DFT results

Q: What does LAK ΔSCF on r2SCAN geometries give for a Hf atom (bonded to 4 O at 1.99 to 2.26 Å and 1 Ti at 3.10 Å; 2.5 Å into the monoclinic HfO2(001) from the electrode's outer plane) in a stack of TiN(111)–monoclinic HfO2(001)–TiN(111) sandwich structure (remark: atoms' shifts narrowly missed their lab check; one small model of the interface; a final state screened by an electron from the metal, up to 1 eV under the poorly screened one; the oxide's binding energies are probably too high)?
A: The difference of the Hf 4f binding energy from that of gaseous HfF4 (the solid's counted from the Fermi level, and the gas's from the vacuum level) is -9.27 eV.

Task: estimate the PBEsol ΔSCF on r2SCAN geometries result for a Hf atom (bonded to 5 O at 2.05 to 2.32 Å, 1 Al at 2.76 Å and 1 Ti at 2.84 Å; 1.8 Å into the amorphous HfO2 from the electrode's outer plane) in a stack of Ti3AlC(001)/a-HfO2/Ti3AlC(001) stack (remark: atoms' shifts narrowly missed their lab check; one small model of the interface; the stack's own moments are left out; a final state screened by an electron from the metal, up to 1 eV under the poorly screened one; the oxide's binding energies are probably too high).
Answer: difference of the Hf 4f binding energy from that of gaseous HfF4 (the solid's counted from the Fermi level, and the gas's from the vacuum level) -9.92 eV

Q: What does LAK ΔSCF on r2SCAN geometries give for a Hf atom (bonded to 4 O at 1.88 to 2.28 Å and 1 Ta at 3.08 Å; 3.0 Å into the monoclinic HfO2(001) from the electrode's outer plane) in a stack of m-HfO2(001) between two TaC(001) contacts (remark: atoms' shifts narrowly missed their lab check; one small model of the interface; a final state screened by an electron from the metal, up to 1 eV under the poorly screened one; the oxide's binding energies are probably too high)?
A: The difference of the Hf 4f binding energy from that of gaseous HfF4 (the solid's counted from the Fermi level, and the gas's from the vacuum level) is -9.13 eV.

Q: What does LAK ΔSCF on r2SCAN geometries give for a Hf atom (bonded to 6 O at 2.00 to 2.25 Å; bonded to the added O; 2.9 Å into the amorphous HfO2 from the electrode's outer plane) at interstitial O (2.0 Å into the amorphous HfO2 from the electrode's outer plane) in a stack of HfO2/SiO2 (both amorphous) between (001)-oriented TiN electrodes with O added at an areal density of 1.7 nm⁻² (remark: atoms' shifts narrowly missed their lab check; one small model of the interface; includes a wider rearrangement of the stack; atoms move off their sites; a final state screened by an electron from the metal, up to 1 eV under the poorly screened one; the oxide's binding energies are probably too high)?
A: The difference of the Hf 4f binding energy from that of gaseous HfF4 (the solid's counted from the Fermi level, and the gas's from the vacuum level) is -8.12 eV.

Task: estimate the PBEsol ΔSCF on r2SCAN geometries result for a Hf atom (bonded to 6 O at 1.99 to 2.31 Å; 3.1 Å into the monoclinic HfO2(010) from the electrode's outer plane) in a stack of monoclinic HfO2(010) between W(110) electrodes (remark: atoms' shifts narrowly missed their lab check; one small model of the interface; a final state screened by an electron from the metal, up to 1 eV under the poorly screened one; the oxide's binding energies are probably too high).
Answer: difference of the Hf 4f binding energy from that of gaseous HfF4 (the solid's counted from the Fermi level, and the gas's from the vacuum level) -8.81 eV

Q: What does r2SCAN ΔSCF give for a Hf atom (bonded to 7 O at 2.06 to 2.29 Å; 5.1 Å into the monoclinic HfO2(010) from the electrode's outer plane) in a stack of monoclinic HfO2(010) between Pt(111) electrodes (remark: atoms' shifts narrowly missed their lab check; one small model of the interface; the oxide's binding energies are probably too high)?
A: The difference of the Hf 4f binding energy from that of gaseous HfF4 (the solid's counted from the Fermi level, and the gas's from the vacuum level) is -8.59 eV.

Task: estimate the LAK ΔSCF on r2SCAN geometries result for a Hf atom (bonded to 6 O at 2.02 to 2.31 Å and 1 N at 2.36 Å; 2.3 Å into the amorphous HfO2 from the electrode's outer plane) in a stack of TaN(001)/a-HfO2/TaN(001) stack (remark: atoms' shifts narrowly missed their lab check; one small model of the interface; a final state screened by an electron from the metal, up to 1 eV under the poorly screened one; the oxide's binding energies are probably too high).
Answer: difference of the Hf 4f binding energy from that of gaseous HfF4 (the solid's counted from the Fermi level, and the gas's from the vacuum level) -7.96 eV

Q: What does r2SCAN ΔSCF on HSE06 geometries give for the mean line of the regular Hf atoms inside the amorphous HfO2 in a stack of Si(001) channel with Al-doped HfO2/SiO2 as gate dielectric (remark: one small model of the interface)?
A: The difference of the Hf 4f binding energy from that of gaseous HfF4 (the solid's counted from the valence band maximum of Si, and the gas's from the vacuum level) is -7.69 eV.

Task: estimate the PBEsol ΔSCF on r2SCAN geometries result for a Hf atom (bonded to 4 O at 2.08 to 2.24 Å and 1 W at 2.80 Å; 2.5 Å into the orthorhombic Hf0.5Zr0.5O2 from the electrode's outer plane that the polarization points towards) in a stack of orthorhombic-phase Hf0.5Zr0.5O2 layer contacted on both sides by tungsten (001) (remark: atoms' shifts narrowly missed their lab check; one small model of the interface; a final state screened by an electron from the metal, up to 1 eV under the poorly screened one; the oxide's binding energies are probably too high).
Answer: difference of the Hf 4f binding energy from that of gaseous HfF4 (the solid's counted from the Fermi level, and the gas's from the vacuum level) -9.28 eV